{"formula": "Na2Sb2(C2O4)F6", "sg": "C2/c", "xc": "DFT (r2SCAN)", "frequency of the highest phonon mode [1/cm]": 1678, "highest longitudinal-optic mode frequency at the Brillouin zone centre [1/cm]": 1678, "DOS-weighted average phonon frequency ω_av [1/cm]": 390, "first-moment Debye temperature [K]": 749, "maximum phonon gap [1/cm]": 435, "ZPE [meV atom⁻¹]": 72.6}
{"formula": "NiIr7", "sg": "Fm-3m", "xc": "DFT (r2SCAN)", "frequency of the highest phonon mode [1/cm]": 212, "DOS-weighted average phonon frequency ω_av [1/cm]": 148, "first-moment Debye temperature [K]": 284, "maximum phonon gap [1/cm]": 0, "ZPE [meV atom⁻¹]": 27.5, "constant-volume specific heat (Cv, 298 K) [J/(g K)]": 0.136}
{"formula": "In2PdCa", "sg": "No. 63", "xc": "DFT (r2SCAN)", "frequency of the highest phonon mode [1/cm]": 196, "DOS-weighted average phonon frequency ω_av [1/cm]": 118, "first-moment Debye temperature [K]": 227, "maximum phonon gap [1/cm]": 0, "ZPE [meV atom⁻¹]": 22.0, "constant-volume specific heat (Cv, 298 K) [J/(g K)]": 0.257}
{"formula": "AgCN4H4", "sg": "No. 2", "xc": "r2SCAN+rVV10", "frequency of the highest phonon mode [1/cm]": 3473, "highest longitudinal-optic mode frequency at the Brillouin zone centre [1/cm]": 3473, "DOS-weighted average phonon frequency ω_av [1/cm]": 1035, "first-moment Debye temperature [K]": 1985, "maximum phonon gap [1/cm]": 816, "ZPE [meV atom⁻¹]": 192.5}
{"formula": "AgI", "sg": "F-43m", "xc": "r2SCAN+rVV10", "frequency of the highest phonon mode [1/cm]": 125, "highest longitudinal-optic mode frequency at the Brillouin zone centre [1/cm]": 120, "DOS-weighted average phonon frequency ω_av [1/cm]": 77, "first-moment Debye temperature [K]": 147, "maximum phonon gap [1/cm]": 14, "ZPE [meV atom⁻¹]": 14.2, "experiment": "Debye temperature 134 K (zincblende); AgI (β, wurtzite, P63mc): zone-centre LO phonon 124 cm⁻¹ (single crystal, A1)"}
{"formula": "CrScZnS4", "sg": "No. 74", "xc": "DFT (r2SCAN)", "frequency of the highest phonon mode [1/cm]": 414, "highest longitudinal-optic mode frequency at the Brillouin zone centre [1/cm]": 402, "DOS-weighted average phonon frequency ω_av [1/cm]": 233, "first-moment Debye temperature [K]": 447, "maximum phonon gap [1/cm]": 0, "ZPE [meV atom⁻¹]": 43.4}
{"formula": "MgNaAs", "sg": "No. 129", "xc": "DFT (r2SCAN)", "frequency of the highest phonon mode [1/cm]": 351, "highest longitudinal-optic mode frequency at the Brillouin zone centre [1/cm]": 320, "DOS-weighted average phonon frequency ω_av [1/cm]": 169, "first-moment Debye temperature [K]": 325, "maximum phonon gap [1/cm]": 7, "ZPE [meV atom⁻¹]": 31.5}
{"formula": "stannite GaZn2CuSe4", "sg": "No. 121", "xc": "DFT (r2SCAN)", "frequency of the highest phonon mode [1/cm]": 260, "highest longitudinal-optic mode frequency at the Brillouin zone centre [1/cm]": 260, "DOS-weighted average phonon frequency ω_av [1/cm]": 155, "first-moment Debye temperature [K]": 297, "maximum phonon gap [1/cm]": 0, "ZPE [meV atom⁻¹]": 28.8}
{"formula": "TiGeMoO6", "sg": "P-31c", "xc": "r2SCAN+U", "frequency of the highest phonon mode [1/cm]": 763, "DOS-weighted average phonon frequency ω_av [1/cm]": 394, "first-moment Debye temperature [K]": 755, "maximum phonon gap [1/cm]": 30, "ZPE [meV atom⁻¹]": 73.2, "constant-volume specific heat (Cv, 298 K) [J/(g K)]": 0.527}
{"formula": "Ba2Cu2ThSe5", "sg": "C2/m", "xc": "r2SCAN+rVV10", "frequency of the highest phonon mode [1/cm]": 219, "highest longitudinal-optic mode frequency at the Brillouin zone centre [1/cm]": 219, "DOS-weighted average phonon frequency ω_av [1/cm]": 119, "first-moment Debye temperature [K]": 228, "maximum phonon gap [1/cm]": 0, "ZPE [meV atom⁻¹]": 22.1}
{"formula": "Ba2Ag2TeSeF2", "sg": "P4mm", "xc": "DFT (r2SCAN)", "frequency of the highest phonon mode [1/cm]": 325, "highest longitudinal-optic mode frequency at the Brillouin zone centre [1/cm]": 325, "DOS-weighted average phonon frequency ω_av [1/cm]": 121, "first-moment Debye temperature [K]": 231, "maximum phonon gap [1/cm]": 22, "ZPE [meV atom⁻¹]": 22.4}
{"formula": "CdMgS2", "sg": "No. 33", "xc": "DFT (r2SCAN)", "frequency of the highest phonon mode [1/cm]": 397, "highest longitudinal-optic mode frequency at the Brillouin zone centre [1/cm]": 397, "DOS-weighted average phonon frequency ω_av [1/cm]": 211, "first-moment Debye temperature [K]": 404, "maximum phonon gap [1/cm]": 22, "ZPE [meV atom⁻¹]": 39.2}
{"formula": "Co21Ge2B6", "sg": "No. 225", "xc": "DFT (r2SCAN)", "frequency of the highest phonon mode [1/cm]": 581, "DOS-weighted average phonon frequency ω_av [1/cm]": 277, "first-moment Debye temperature [K]": 532, "maximum phonon gap [1/cm]": 153, "ZPE [meV atom⁻¹]": 51.5, "constant-volume specific heat (Cv, 298 K) [J/(g K)]": 0.423}
{"formula": "SrBa8Sb6", "sg": "No. 148", "xc": "r2SCAN+rVV10", "frequency of the highest phonon mode [1/cm]": 141, "highest longitudinal-optic mode frequency at the Brillouin zone centre [1/cm]": 141, "DOS-weighted average phonon frequency ω_av [1/cm]": 79, "first-moment Debye temperature [K]": 152, "maximum phonon gap [1/cm]": 0, "ZPE [meV atom⁻¹]": 14.8}
{"formula": "Pt3PdAg2S8", "sg": "No. 10", "xc": "DFT (r2SCAN)", "remark": "may be too low, without LO-TO splitting", "frequency of the highest phonon mode [1/cm]": 381}
{"formula": "C4H9CuNO3", "sg": "No. 14", "xc": "r2SCAN+rVV10", "frequency of the highest phonon mode [1/cm]": 3415, "highest longitudinal-optic mode frequency at the Brillouin zone centre [1/cm]": 3415, "DOS-weighted average phonon frequency ω_av [1/cm]": 1167, "first-moment Debye temperature [K]": 2238, "maximum phonon gap [1/cm]": 1262, "ZPE [meV atom⁻¹]": 217.0}
{"formula": "Cs3HSe2O8", "sg": "No. 11", "xc": "DFT (r2SCAN)", "frequency of the highest phonon mode [1/cm]": 2456, "highest longitudinal-optic mode frequency at the Brillouin zone centre [1/cm]": 2456, "DOS-weighted average phonon frequency ω_av [1/cm]": 406, "first-moment Debye temperature [K]": 779, "maximum phonon gap [1/cm]": 945, "ZPE [meV atom⁻¹]": 75.5}
{"formula": "Ca4Bi2Te", "sg": "I-42d", "xc": "r2SCAN+rVV10", "frequency of the highest phonon mode [1/cm]": 215, "DOS-weighted average phonon frequency ω_av [1/cm]": 120, "first-moment Debye temperature [K]": 229, "maximum phonon gap [1/cm]": 25, "ZPE [meV atom⁻¹]": 22.2, "constant-volume specific heat (Cv, 298 K) [J/(g K)]": 0.239}
{"formula": "Mo3WTe4S4", "sg": "No. 187", "xc": "r2SCAN+rVV10", "remark": "may be too low, without LO-TO splitting", "frequency of the highest phonon mode [1/cm]": 438}
{"formula": "MoCa2N3", "sg": "No. 2", "xc": "DFT (r2SCAN)", "frequency of the highest phonon mode [1/cm]": 917, "highest longitudinal-optic mode frequency at the Brillouin zone centre [1/cm]": 916, "DOS-weighted average phonon frequency ω_av [1/cm]": 338, "first-moment Debye temperature [K]": 649, "maximum phonon gap [1/cm]": 111, "ZPE [meV atom⁻¹]": 62.9}
{"formula": "CsCl-type ZnSc", "xc": "DFT (r2SCAN)", "frequency of the highest phonon mode [1/cm]": 252, "DOS-weighted average phonon frequency ω_av [1/cm]": 154, "first-moment Debye temperature [K]": 295, "maximum phonon gap [1/cm]": 0, "ZPE [meV atom⁻¹]": 28.6, "constant-volume specific heat (Cv, 298 K) [J/(g K)]": 0.429}
{"formula": "MnZn2O3", "sg": "No. 9", "xc": "r2SCAN+U", "frequency of the highest phonon mode [1/cm]": 550, "highest longitudinal-optic mode frequency at the Brillouin zone centre [1/cm]": 537, "DOS-weighted average phonon frequency ω_av [1/cm]": 311, "first-moment Debye temperature [K]": 596, "maximum phonon gap [1/cm]": 120, "ZPE [meV atom⁻¹]": 57.8}
{"formula": "Y2LaLi3Se6", "sg": "No. 12", "xc": "DFT (r2SCAN)", "frequency of the highest phonon mode [1/cm]": 310, "highest longitudinal-optic mode frequency at the Brillouin zone centre [1/cm]": 309, "DOS-weighted average phonon frequency ω_av [1/cm]": 139, "first-moment Debye temperature [K]": 268, "maximum phonon gap [1/cm]": 0, "ZPE [meV atom⁻¹]": 25.9}
{"formula": "PtNi4", "sg": "No. 87", "xc": "DFT (r2SCAN)", "frequency of the highest phonon mode [1/cm]": 273, "DOS-weighted average phonon frequency ω_av [1/cm]": 185, "first-moment Debye temperature [K]": 355, "maximum phonon gap [1/cm]": 0, "ZPE [meV atom⁻¹]": 34.4, "constant-volume specific heat (Cv, 298 K) [J/(g K)]": 0.270}
{"formula": "CaSr3Te4", "sg": "No. 65", "xc": "r2SCAN+rVV10", "frequency of the highest phonon mode [1/cm]": 195, "highest longitudinal-optic mode frequency at the Brillouin zone centre [1/cm]": 195, "DOS-weighted average phonon frequency ω_av [1/cm]": 104, "first-moment Debye temperature [K]": 200, "maximum phonon gap [1/cm]": 0, "ZPE [meV atom⁻¹]": 19.4}
{"formula": "scacchite (MnCl2)", "sg": "R-3m", "xc": "r2SCAN+U+rVV10", "frequency of the highest phonon mode [1/cm]": 293, "highest longitudinal-optic mode frequency at the Brillouin zone centre [1/cm]": 283, "DOS-weighted average phonon frequency ω_av [1/cm]": 168, "first-moment Debye temperature [K]": 323, "maximum phonon gap [1/cm]": 0, "ZPE [meV atom⁻¹]": 31.3, "experiment": "Debye temperature 324 K (calorimetric, from heat capacity using layer-lattice formula)"}
{"formula": "ReDy3O7", "sg": "No. 20", "xc": "DFT (r2SCAN)", "frequency of the highest phonon mode [1/cm]": 813, "highest longitudinal-optic mode frequency at the Brillouin zone centre [1/cm]": 813, "DOS-weighted average phonon frequency ω_av [1/cm]": 329, "first-moment Debye temperature [K]": 631, "maximum phonon gap [1/cm]": 30, "ZPE [meV atom⁻¹]": 61.1}
{"formula": "Ti6CN", "sg": "No. 163", "xc": "DFT (r2SCAN)", "frequency of the highest phonon mode [1/cm]": 607, "DOS-weighted average phonon frequency ω_av [1/cm]": 305, "first-moment Debye temperature [K]": 585, "maximum phonon gap [1/cm]": 156, "ZPE [meV atom⁻¹]": 56.7, "constant-volume specific heat (Cv, 298 K) [J/(g K)]": 0.521}
{"formula": "TiS3 (titanium trisulphide)", "sg": "No. 11", "xc": "r2SCAN+rVV10", "frequency of the highest phonon mode [1/cm]": 578, "DOS-weighted average phonon frequency ω_av [1/cm]": 257, "first-moment Debye temperature [K]": 493, "maximum phonon gap [1/cm]": 144, "ZPE [meV atom⁻¹]": 47.8, "constant-volume specific heat (Cv, 298 K) [J/(g K)]": 0.600}
{"formula": "MnTl2Br4Cl2", "sg": "No. 139", "xc": "r2SCAN+U+rVV10", "remark": "has imaginary modes; may be too low, without LO-TO splitting", "frequency of the highest phonon mode [1/cm]": 358}
{"formula": "Si2BP", "sg": "No. 122", "xc": "DFT (r2SCAN)", "frequency of the highest phonon mode [1/cm]": 795, "highest longitudinal-optic mode frequency at the Brillouin zone centre [1/cm]": 795, "DOS-weighted average phonon frequency ω_av [1/cm]": 429, "first-moment Debye temperature [K]": 823, "maximum phonon gap [1/cm]": 148, "ZPE [meV atom⁻¹]": 79.8}
{"formula": "SrAgS2O8", "sg": "No. 2", "xc": "DFT (r2SCAN)", "frequency of the highest phonon mode [1/cm]": 1205, "highest longitudinal-optic mode frequency at the Brillouin zone centre [1/cm]": 1201, "DOS-weighted average phonon frequency ω_av [1/cm]": 459, "first-moment Debye temperature [K]": 880, "maximum phonon gap [1/cm]": 324, "ZPE [meV atom⁻¹]": 85.3}